Simulation summary

We ran PBE0 on the Hf-F pair (Hf_Zr–F_i) in monoclinic ZrO2 (remark: Hf_Zr–F_i can rearrange into a lower defect; the host may rearrange around F_i(0); F_i can rearrange into a lower defect) and found that its binding energy (positive if they attract) (Hf_Zr(0) + F_i(0) → Hf_Zr–F_i(0)) is -0.12 eV.

When the Lu-vacancy pair (Lu_Hf–V_O) in monoclinic HfO2 is calculated with r2SCAN, the binding energy (positive if they attract) (Lu_Hf(-1) + v_O(+2) → Lu_Hf–v_O(+1)) is 0.74 eV, the binding energy (positive if they attract) (Lu_Hf(-1) + v_O(+1) → Lu_Hf–v_O(0)) is 0.48 eV, the binding energy (positive if they attract) (Lu_Hf(-1) + v_O(0) → Lu_Hf–v_O(-1)) is 0.00 eV and the binding energy (positive if they attract) (Lu_Hf(-1) + v_O(-1) → Lu_Hf–v_O(-2)) is -0.28 eV.

When the Mg-vacancy pair (Mg_B–V_B) in h-BN in P63/mmc, hexagonal is calculated with r2SCAN (remark: Mg_B–v_B(-2) may not be converged; Mg_B–v_B can rearrange into a lower defect; v_B can rearrange into a lower defect), the binding energy (positive if they attract) (Mg_B(-1) + v_B(-1) → Mg_B–v_B(-2)) is 1.55 eV.

When the Ge-O pair (Ge_Si–O_i) in beta-Si3N4 is calculated with PBE0 (remark: the host may rearrange around Ge_Si–O_i(-2); the host may rearrange around O_i(-2)), the binding energy (positive if they attract) (Ge_Si(0) + O_i(-2) → Ge_Si–O_i(-2)) is 0.17 eV.

We ran HSE06 on a carbon–silicon divacancy (V_C–V_Si) in 4H-SiC in P63mc, hexagonal (remark: v_Si can rearrange into a lower defect) and found that its binding energy (positive if they attract) (Fermi level at the valence band's top) is 1.97 eV, its binding energy (positive if they attract) (Fermi level at mid-gap) is 3.81 eV and its binding energy (positive if they attract) (between neutral defects) is 4.36 eV.

When the C-Ga pair (C_Si–Ga_Si) in α-quartz SiO2 in P3221, trigonal is calculated with r2SCAN, the binding energy (positive if they attract) (C_Si(0) + Ga_Si(0) → C_Si–Ga_Si(0)) is 1.04 eV and the binding energy (positive if they attract) (C_Si(0) + Ga_Si(-1) → C_Si–Ga_Si(-1)) is 0.50 eV.

We ran r2SCAN on Al on Si's site next to interstitial Li in diamond cubic Si in Fd-3m and found that its binding energy (positive if they attract) (Al_Si(-1) + Li_i(+1) → Al_Si–Li_i(0)) is 0.53 eV.

When the Sb-Zn pair (Sb_Sn–Zn_Sn) in rutile SnO2 is calculated with r2SCAN, the binding energy (positive if they attract) (Sb_Sn(+1) + Zn_Sn(-1) → Sb_Sn–Zn_Sn(0)) is 0.59 eV and the binding energy (positive if they attract) (Sb_Sn(+1) + Zn_Sn(-2) → Sb_Sn–Zn_Sn(-1)) is 1.01 eV.

When the Ge-Mg pair (Ge_Ga–Mg_Ga) in beta-Ga2O3 is calculated with HSE06, the binding energy (positive if they attract) (Fermi level at the host's own trapped hole's level) is 0.01 eV, the binding energy (positive if they attract) (Fermi level at mid-gap) is 0.48 eV, the binding energy (positive if they attract) (Fermi level at the conduction band's bottom) is 0.48 eV and the binding energy (positive if they attract) (between neutral defects) is 3.88 eV.

When the Mg-W pair (Mg_Hf–W_Hf) in monoclinic ordered Hf0.5Zr0.5O2 in Pc, monoclinic (an ordered alloy) is calculated with HSE06 (remark: some electrons of Mg_Hf–W_Hf(-6) may be the host's own; Mg_Hf–W_Hf(-6) may not be converged; some electrons of W_Hf(-4) may be the host's own), the binding energy (positive if they attract) (Mg_Hf(-2) + W_Hf(-4) → Mg_Hf–W_Hf(-6)) is -0.88 eV.

When the Be-vacancy pair (Be_Ga–V_Ga) in zincblende GaSb is calculated with HSE06, the binding energy (positive if they attract) (Be_Ga(-1) + v_Ga(-1) → Be_Ga–v_Ga(-2)) is -0.26 eV and the binding energy (positive if they attract) (Be_Ga(-1) + v_Ga(-2) → Be_Ga–v_Ga(-3)) is -0.38 eV.

When the Cd-vacancy pair (Cd_In–V_In) in zincblende InP in F-43m, cubic is calculated with HSE06 (remark: Cd_In–v_In can rearrange into a lower defect; v_In can rearrange into a lower defect), the binding energy (positive if they attract) (Cd_In(-1) + v_In(-2) → Cd_In–v_In(-3)) is -0.36 eV.

We ran HSE06 on C on O's site next to Si on Al's site in alpha-Al2O3 in R-3c and found that its binding energy (positive if they attract) (Fermi level at mid-gap) is 1.47 eV and its binding energy (positive if they attract) (between neutral defects) is 5.37 eV.

When Mn on Ga's site next to a vacancy of Ga in wurtzite GaN in P63mc is calculated with r2SCAN, the binding energy (positive if they attract) (Mn_Ga(+1) + v_Ga(+1) → Mn_Ga–v_Ga(+2)) is 1.12 eV, the binding energy (positive if they attract) (Mn_Ga(+1) + v_Ga(0) → Mn_Ga–v_Ga(+1)) is 1.25 eV, the binding energy (positive if they attract) (Mn_Ga(0) + v_Ga(0) → Mn_Ga–v_Ga(0)) is 1.42 eV, the binding energy (positive if they attract) (Mn_Ga(0) + v_Ga(-1) → Mn_Ga–v_Ga(-1)) is 1.31 eV, the binding energy (positive if they attract) (Mn_Ga(-1) + v_Ga(-1) → Mn_Ga–v_Ga(-2)) is 1.17 eV and the binding energy (positive if they attract) (Mn_Ga(-1) + v_Ga(-2) → Mn_Ga–v_Ga(-3)) is 0.35 eV.

We ran HSE06 on Ge on In's site next to Mg on In's site in bixbyite In2O3 in Ia-3 and found that its binding energy (positive if they attract) (Fermi level at mid-gap) is 0.40 eV, its binding energy (positive if they attract) (Fermi level at the conduction band's bottom) is 0.40 eV and its binding energy (positive if they attract) (between neutral defects) is 2.24 eV.

When Hf on La's site next to Sr on La's site in hexagonal La2O3 in P-3m1 is calculated with HSE06, the binding energy (positive if they attract) (Fermi level at mid-gap) is 0.20 eV.